Simulation summary

r²SCAN predicts that sodium metaborate (Cmc2_1) has a ΔE_f of -2.40 eV per atom. When NaBO2 (R-3c) is measured, the formation enthalpy is -977 kJ/mol (298 K). r²SCAN+rVV10 gives Rb2SnAs2 (Ibam) a ΔE_f of -0.55 eV per atom. r²SCAN predicts that calcium magnesium tungsten oxide (Ca5MgW2O12) (R3) has a ΔE_f of -3.00 eV per atom. r²SCAN predicts that orthorhombic perovskite TbRhO3 has a ΔE_f of -2.46 eV per atom.